DFT results

monoclinic Ga3Al2O6(AsO4) [C2/m]
functional: r2SCAN+rVV10
net moment: 0.0 μB per atom

tetragonal BiMgTaO6 [P-421m]
functional: r2SCAN
volume: 12 Å³ per atom

CsCuSiS3 [C2/m]
functional: PBEsol
net moment: 0.0 μB per atom

rhombohedral Bi13O20 [R3]
functional: r2SCAN
shear modulus: 33 GPa
Young's modulus: 82 GPa

LiBaTeF [P4/nmm], (102) surface, against: InP
functional: band alignment (HSE06, as a correction to r2SCAN+rVV10)
barrier for electrons from InP by HSE06 at the most stable face: 2.77 eV
barrier for holes from InP by HSE06 at the most stable face: -0.81 eV
limiting barrier from InP by HSE06: -0.81 eV

orthorhombic InAl2P3 [Cmc21]
functional: r2SCAN+rVV10
bulk modulus: 85 GPa

tetragonal BeGeB2N4 [I-4]
functional: r2SCAN
density: 4.48 g/cm³
energy above competing phases: 141 meV/atom
cohesive energy: 5.83 eV/atom

orthorhombic TiCoGe [Pnma], (2 1 0) surface, slab: large
functional: RPBE
adsorption energy of N by RPBE: -0.75 eV

tetragonal Na2Ir2O7 [I41md], (1 0 3) surface
functional: r2SCAN
surface energy: 1.0 J/m²

trigonal Sr11Ta3O18 [P-3], (11-20) surface
functional: r2SCAN
adsorption energy of whole CH4 in r2SCAN: -0.22 eV

Heusler Pd2MnSb [Fm-3m]
functional: r2SCAN
density: 9.66 g/cm³
energy above competing phases: 40 meV/atom
cohesive energy: 3.93 eV/atom
states at Fermi level: 0.33 per eV per atom

rhombohedral SnS [R3]
functional: DD-RSH-CAM with spin-orbit coupling
calculated excess of the least direct gap over the band gap by DD-RSH-CAM: 0.06 eV

orthorhombic TaOsB [Pnma]
functional: r2SCAN
bulk modulus: 314 GPa

triclinic Lu4Hf3O12 [P-1]
functional: HSE06
calculated least direct gap: 6.14 eV
calculated band gap with spin-orbit coupling: 6.12 eV

La2TiVO6 [P21/c], (112) surface
functional: r2SCAN
ionization potential: 3.2 eV

orthorhombic Pt5Ga3 [Pbam]
functional: r2SCAN
energy of formation: -0.6 eV per atom

orthorhombic Na2SO4 [Fddd]
functional: r2SCAN
net moment: 0.0 μB per atom

rhombohedral KScZr2N4 [R-3m]
functional: PBEsol
energy of formation: -1.6 eV per atom

tetragonal Zr3Ni12In [P-4m2], C_i defect
functional: r2SCAN
binding energy of one added C atom: -0.83 eV
volume that one added C atom takes up: 7.1 Å³

rhombohedral BaBeO2 [R-3c]
functional: r2SCAN
volume: 15 Å³ per atom

orthorhombic Y3FeO6 [Cmc21], (1 1 0) surface
functional: r2SCAN
surface energy: 1.1 J/m²

InPF6 [R-3]
functional: r2SCAN
energy of formation: -2.6 eV per atom

ScIr2Si2 [I4/mmm], (103) surface
functional: r2SCAN
work function: 4.7 eV

monoclinic La2ThScNi4 [P21/m]
functional: r2SCAN
net moment: 0.0 μB per atom

orthorhombic La2O2(CN2) [Cmce]
functional: r2SCAN
electronic permittivity by r2SCAN: 4.33

SiPSe [C2], scheme: MBD, parts: layers
functional: HSE06+MBD (on r2SCAN+rVV10's structures)
exfoliation energy in HSE06+MBD: 10.9 meV/Å²

orthorhombic CsLu2CuTeSe3 [Cmc21]
functional: r2SCAN+rVV10
shear modulus: 28 GPa
Young's modulus: 71 GPa

hexagonal Ga2AlS4 [P63/mmc]
functional: r2SCAN+rVV10
shear modulus: 24 GPa
Young's modulus: 60 GPa

cubic Mg4GeS2 [Fd-3m]
functional: r2SCAN
shear modulus: 17 GPa
Young's modulus: 45 GPa

trigonal CsScHf3Te2S6 [P-3m1]
functional: HSE06
calculated least direct gap: 1.19 eV

FeOCl-type TiNI
functional: rev-vdW-DF2
energy of formation: -1.3 eV per atom

orthorhombic RbCa23Zr3TaO32 [Amm2]
functional: r2SCAN0
energy of formation: -3.3 eV per atom